[DFT (PBE)] La3LuO6 [#8]: mean distance from La to its 7 nearest neighbours = 2.521 Å
[r2SCAN meta-GGA] La3Y3Nb2O14 [#5]: mean distance from La to its 7 nearest neighbours = 2.506 Å, mean distance from Y to its 7 nearest neighbours = 2.397 Å